First-principles data

PBEsol run on NbW5Ga2 (space group P-4m2) finished: density of states within about 0.4 eV of the Fermi energy = 0.330 states/eV per atom, excess enthalpy over a mechanical mixture of Pm-3n W3Ga and Pm-3n Nb3Ga = -29.77 meV per atom